{"compound": "wurtzite GaN", "space_group": "P63mc", "system": "interstitial Fe, charge +1, spin 3/2, about C3v symmetry, nucleus: Fe with 3 N at 2.11 Å and 6 Ga at 2.29 to 2.53 Å, part of the defect and with the most spin", "method": "DD-PBE0 on HSE06 geometries", "remark": "transition-metal guests' couplings missed their lab check; the orbital term is left out, and may be large", "isotropic component of the ⁵⁷Fe A tensor [MHz]": -15.7, "b(⁵⁷Fe) in A∥ = a + 2b [MHz]": 1.67}
{"compound": "β-gallium sesquioxide", "space_group": "C2/m", "system": "(Fe_Ga–H_i) defect complex, charge +1, spin 5/2, on the Ga site with 6 O at a mean 2.00 Å, about Cs symmetry, nucleus: Fe with 6 O at 1.92 to 2.16 Å, part of the defect and with the most spin", "method": "PBEsol on HSE06 geometries", "remark": "transition-metal guests' couplings missed their lab check; the orbital term is left out, and may be large", "isotropic component of the ⁵⁷Fe A tensor [MHz]": -15.6, "b(⁵⁷Fe) in A∥ = a + 2b [MHz]": -0.21}
{"compound": "beta-Si3N4", "space_group": "P63/m", "system": "Fe on Si's site, charge -2, spin 2, about Cs symmetry, nucleus: Fe with 4 N at 1.95 to 1.97 Å, part of the defect and with the most spin", "method": "PBEsol on HSE06 geometries", "remark": "transition-metal guests' couplings missed their lab check; the orbital term is left out, and may be large", "isotropic component of the ⁵⁷Fe A tensor [MHz]": -11.9, "b(⁵⁷Fe) in A∥ = a + 2b [MHz]": -4.74}
{"compound": "tetragonal rutile tin(IV) oxide", "system": "Fe_Sn, charge 0, spin 2, about D2h symmetry, nucleus: Fe with 6 O at 1.91 to 2.06 Å, part of the defect and with the most spin", "method": "r²SCAN on HSE06 geometries", "remark": "transition-metal guests' couplings missed their lab check; the orbital term is left out, and may be large", "isotropic component of the ⁵⁷Fe A tensor [MHz]": -14.3, "b(⁵⁷Fe) in A∥ = a + 2b [MHz]": 2.94}
{"compound": "c-diindium trioxide", "system": "Fe_In, charge 0, spin 5/2, on the In site with 6 O at a mean 2.19 Å, about C2 symmetry, nucleus: Fe with 6 O at 2.02 to 2.16 Å, part of the defect and with the most spin", "method": "r²SCAN on HSE06 geometries", "remark": "transition-metal guests' couplings missed their lab check; the orbital term is left out, and may be large", "isotropic component of the ⁵⁷Fe A tensor [MHz]": -16.4, "b(⁵⁷Fe) in A∥ = a + 2b [MHz]": -0.01}
{"compound": "c-elemental silicon", "system": "(B_Si–Fe_i) defect complex, charge +1, spin 2, about Cs symmetry, nucleus: Fe with 1 B at 2.17 Å and 9 Si at 2.44 to 2.87 Å, part of the defect and with the most spin", "method": "r²SCAN on HSE06 geometries", "remark": "transition-metal guests' couplings missed their lab check; the orbital term is left out, and may be large", "isotropic component of the ⁵⁷Fe A tensor [MHz]": -7.99, "b(⁵⁷Fe) in A∥ = a + 2b [MHz]": 1.48}
{"compound": "monoclinic zirconium(IV) oxide", "space_group": "P2_1/c", "system": "Fe_Zr, charge -1, spin 5/2, about C1 symmetry, nucleus: Fe with 6 O at 1.96 to 2.34 Å, part of the defect and with the most spin", "method": "DD-PBE0 on HSE06 geometries", "remark": "transition-metal guests' couplings missed their lab check; the orbital term is left out, and may be large", "isotropic component of the ⁵⁷Fe A tensor [MHz]": -20.5, "b(⁵⁷Fe) in A∥ = a + 2b [MHz]": 0.10}
{"compound": "4H-carborundum", "system": "Fe_i, 4H polytype, charge 0, spin 1, about C3v symmetry, nucleus: Fe with 4 C at 1.83 to 2.05 Å and 6 Si at 2.21 to 2.33 Å, part of the defect and with the most spin", "method": "DD-PBE0 on HSE06 geometries", "remark": "transition-metal guests' couplings missed their lab check; the orbital term is left out, and may be large", "isotropic component of the ⁵⁷Fe A tensor [MHz]": -12.1, "b(⁵⁷Fe) in A∥ = a + 2b [MHz]": 3.72}
{"compound": "alpha-aluminum(III) oxide", "system": "Fe_Al, charge -1, spin 2, about C1 symmetry, nucleus: Fe with 6 O at 1.95 to 2.16 Å, part of the defect and with the most spin", "method": "PBEsol on HSE06 geometries", "remark": "transition-metal guests' couplings missed their lab check; the orbital term is left out, and may be large", "isotropic component of the ⁵⁷Fe A tensor [MHz]": -16.9, "b(⁵⁷Fe) in A∥ = a + 2b [MHz]": 5.44}